DFT-r2SCAN predicts that trigonal ordered Rb₀.₅K₂.₅P (#156) has a formation energy of -0.34 eV per atom.
MACE-MPA-0 (machine-learned potential) gives hexagonal La₂LiCuSi₂ (#187) a shear modulus (Hill average) of 33.97 GPa, a Young's modulus (Hill average) of 84.89 GPa, an elastic constant C11 of 122.6 GPa, an elastic constant C12 of 28.80 GPa, an elastic constant C13 of 42.83 GPa and an elastic constant C33 of 59.12 GPa.